DD-RSH-CAM predicts that a substitutional ruthenium impurity at the gallium site (Ru_Ga) in GaSb (remark: a charge may not be stable) has a lowest stable charge of -2 e.
DD-RSH-CAM gives the carbon interstitial (C_i) in low quartz (SiO2) (remark: a lower state may be missing; this method missed its lab check) a lowest stable charge of -2 e.
r2SCAN with HSE06 band edges gives a substitutional nitrogen impurity at the oxygen site (N_O) in m-ZrO2 (at the 4e position, surrounded by 3 zirconium and 1 oxygen atoms averaging 2.21 Å away) (remark: a further charge may be stable; this method missed its lab check) a lowest stable charge of -1 e.
r2SCAN with HSE06 band edges predicts that Li on Si's site in GeSi3 (space group P-4m2) (an ordered alloy, on the 2g site with 2 Si + 2 Ge neighbours at a mean 2.38 Å) (remark: a charge may not be stable; this method missed its lab check) has a lowest stable charge of -2 e.
r2SCAN with HSE06 band edges predicts that P on O's site in anatase TiO2 (space group I41/amd) (remark: a charge may not be stable; a further charge may be stable; this method missed its lab check) has a lowest stable charge of -1 e.
r2SCAN with HSE06 band edges predicts that a substitutional tin impurity at the yttrium site (Sn_Y) in beta-YF3 (remark: the carriers may be the host's own; a charge may not be stable; this method missed its lab check) has a lowest stable charge of -3 e.
r2SCAN with HSE06 band edges predicts that interstitial Ti in Si2ON2 (space group Cmc21) (remark: a lower state may be missing; a charge may not be stable; the carriers may be the host's own; a further charge may be stable) has a lowest stable charge of -3 e.
HSE06 gives a substitutional palladium impurity at the aluminum site (Pd_Al) in AlN a lowest stable charge of -3 e.
HSE06 gives the palladium interstitial (Pd_i) in cubic Y2O3 (remark: a further charge may be stable; a lower state may be missing; a charge may not be stable; the carriers may be the host's own; this method missed its lab check) a lowest stable charge of -3 e.
DD-RSH-CAM predicts that a substitutional copper impurity at the magnesium site (Cu_Mg) in MgO (remark: this method missed its lab check) has a lowest stable charge of -1 e.
HSE06 gives a substitutional lanthanum impurity at the molybdenum site (La_Mo) in 2H-MoSe2 (space group P63/mmc, No. 194) (remark: a charge may not be stable; not checked against measurements) a lowest stable charge of -3 e.
r2SCAN+rVV10 with HSE06 band edges predicts that a substitutional potassium impurity at the molybdenum site (K_Mo) in 2H-MoS2 (space group P63/mmc, No. 194) (remark: a charge may not be stable; a lower state may be missing; a further charge may be stable) has a lowest stable charge of -3 e.
HSE06 gives the zinc interstitial (Zn_i) in monoclinic ordered Sc0.125Al0.875N (space group Cm, No. 8) (alloy with ordered site occupancies) (remark: a charge may not be stable; a lower state may be missing; this method missed its lab check) a lowest stable charge of -2 e.
r2SCAN+rVV10 with HSE06 band edges gives the arsenic interstitial (As_i) in 1T-HfS2 (remark: a lower state may be missing; a further charge may be stable) a lowest stable charge of -1 e.
DD-RSH-CAM gives P on S's site in zinc-blende CdS (space group F-43m) (remark: this method missed its lab check) a lowest stable charge of -1 e.
r2SCAN with HSE06 band edges predicts that the nitrogen interstitial (N_i) in cubic CaF2 (space group Fm-3m, No. 225) (remark: a lower state may be missing; the guest may have taken a host atom's site) has a lowest stable charge of -3 e.
HSE06 predicts that a substitutional hafnium impurity at the carbon site (Hf_C) in 3C-SiC (space group F-43m, No. 216) has a lowest stable charge of 0.00 e.
DD-RSH-CAM predicts that a substitutional boron impurity at the scandium site (B_Sc) in cubic Sc2O3 (at the 24d position, 6 × O at ⟨d⟩ = 2.12 Å) has a lowest stable charge of -2 e.
DD-RSH-CAM gives interstitial Ti in BN (space group F-43m) (remark: a lower state may be missing; a charge may not be stable; this method missed its lab check) a lowest stable charge of -2 e.
DD-RSH-CAM gives the silicon interstitial (Si_i) in AlAs (remark: a lower state may be missing; a charge may not be stable; this method missed its lab check) a lowest stable charge of -2 e.
r2SCAN with HSE06 band edges gives the boron interstitial (B_i) in orthorhombic Si2CN4 (space group Aea2, No. 41) (remark: a lower state may be missing; a further charge may be stable; the carriers may be the host's own; a charge may not be stable) a lowest stable charge of -3 e.
HSE06 predicts that a substitutional boron impurity at the germanium site (B_Ge) in rhombohedral GeTe (remark: a charge may not be stable; this method missed its lab check) has a lowest stable charge of -1 e.
DD-RSH-CAM predicts that interstitial Ta in As2Se3 (space group C2/m) (remark: a lower state may be missing; a further charge may be stable; this method missed its lab check) has a lowest stable charge of -1 e.
DD-RSH-CAM predicts that Sn on Ga's site in zinc-blende GaP (space group F-43m) (remark: a lower state may be missing; a charge may not be stable; a further charge may be stable; this method missed its lab check) has a lowest stable charge of -1 e.